Calculated properties

formula & symmetry & theory & remark & directionally averaged hole effective mass (harmonic mean) [m_0] \\
\hline
Cs2SrSn2Se4 & C2/m & TASK & doubtful & 0.793 \\